Simulation summary

Task: estimate the r2SCAN with a full core hole result for an O atom (neighbours In at 2.05 Å (which has 5 O), Zn at 2.06 Å (4 O), Zn at 2.06 Å (4 O), Zn at 2.09 Å (4 O)) in amorphous InGaZnO4 of low density (5.24 g/cm³) (defect-free, quenched sample 4, 1 eV broadening, energy scale calibrated to ZnO's measured peak) (remark: such values missed their lab check; a learned potential made the glass).
Answer: O K-edge absorption onset at a cross section of 0.25 Mb 531.10 eV, E_centroid (O K-edge XAS, 528–548 eV) 538.19 eV, E_peak (O K-edge XAS, peak 1 of 2) 534.5 eV and O K-edge NEXAFS peak energy (2nd peak out of 2) 536.8 eV